Relaxed structures from a DFT study of the aqueous oxidation of the Si-H bond of Si(OSiH3)2(SiH3)-H (a cluster model of silicon's native oxide) by H2O2 with F⁻; 3 further explicit waters, its parts already together, multistep oxidation

They can include metastable forms and fragments. Learned potentials proposed many of the starting structures.

The reactants' complex (1 F, 18 H, 7 O and 4 Si atoms, charge -1, singlet), relaxed in B3LYP-D4 in a continuum of water:
30
pbc="F F F"
Si -1.143 0.909 -2.278
O -0.297 -0.292 -1.508
Si -0.364 -1.842 -0.956
Si -2.446 -2.33 0.008
O 0.796 -1.983 0.209
Si 2.316 -2.611 0.441
H -0.001 -2.748 -2.074
O -1.884 1.323 1.011
O -1.863 2.592 1.702
F 2.006 1.903 1.385
O 0.337 3.704 0.66
O 0.252 0.161 2.125
O 2.438 0.794 -0.952
H -2.586 0.787 -1.976
H -0.933 0.766 -3.739
H -0.612 2.212 -1.829
H -3.549 -1.943 -0.909
H -2.6 -1.605 1.295
H -2.524 -3.792 0.263
H 3.048 -1.7 1.347
H 3.009 -2.725 -0.863
H 2.192 -3.95 1.063
H -1.123 0.831 1.439
H -1.081 3.058 1.282
H 0.3 3.665 -0.307
H 1.024 3.019 0.924
H 0.962 0.821 1.87
H 0.445 -0.627 1.586
H 2.302 1.212 -0.061
H 1.578 0.392 -1.157

The products' complex (1 F, 18 H, 7 O and 4 Si atoms, charge -1, singlet), relaxed in B3LYP-D4 in a continuum of water:
30
pbc="F F F"
Si 1.452 -2.436 2.18
O 0.038 -1.625 1.926
Si -0.675 -0.317 1.249
Si -2.313 0.54 2.674
O -1.407 -0.819 -0.144
Si -1.683 -2.236 -0.96
H 1.851 0.243 -0.322
O 0.506 0.749 0.903
O 0.599 -0.165 -3.163
F 0.076 2.838 -0.379
O -1.44 1.472 -2.045
O 2.362 2.941 -1.623
O 2.474 0.209 -1.077
H 2.02 -2.88 0.884
H 2.423 -1.555 2.871
H 1.149 -3.612 3.025
H -1.713 0.96 3.967
H -2.966 1.72 2.048
H -3.352 -0.489 2.944
H -2.322 -1.886 -2.247
H -0.407 -2.949 -1.196
H -2.589 -3.099 -0.165
H 0.307 1.628 0.413
H -0.123 0.422 -2.847
H -1.699 0.749 -1.447
H -0.887 2.06 -1.465
H 2.96 3.506 -1.113
H 1.49 2.976 -1.138
H 1.274 -0.106 -2.452
H 2.594 1.161 -1.299

An intermediate (1 F, 18 H, 7 O and 4 Si atoms, charge -1, singlet), relaxed in B3LYP-D4 in a continuum of water:
30
pbc="F F F"
Si -0.981 -1.728 -3.019
O -1.339 -0.664 -1.827
Si -0.627 -0.19 -0.375
Si 1.691 0.306 -0.454
O -0.946 1.548 -0.669
Si -1.376 2.342 -2.035
H -1.543 -0.194 0.792
O -0.076 -1.902 0.072
O -1.201 -2.792 0.384
F 3.352 -2.127 2.655
O 0.426 0.798 3.43
O -0.72 2.686 1.778
O 0.966 -1.729 2.57
H -1.195 -3.132 -2.574
H -1.876 -1.451 -4.167
H 0.433 -1.585 -3.453
H 2.055 1.297 0.599
H 1.972 0.968 -1.762
H 2.661 -0.818 -0.332
H -2.783 2.068 -2.43
H -0.499 1.998 -3.185
H -1.247 3.8 -1.775
H 2.353 -1.946 2.605
H -1.233 -3.364 -0.403
H 0.027 1.457 2.807
H 1.269 1.193 3.698
H -0.807 2.342 0.853
H -0.112 3.438 1.709
H 0.61 -1.817 1.646
H 0.748 -0.805 2.862
